According to rev-vdW-DF2, N adatom on Ir(111) precovered with 3.9 C atoms per nm² (periodic surface cell of 1.03 square nanometres) (remark: the search may have missed a lower arrangement of the layer) has a d_min(N–Ir), adsorbate N to surface Ir of 1.97 Å.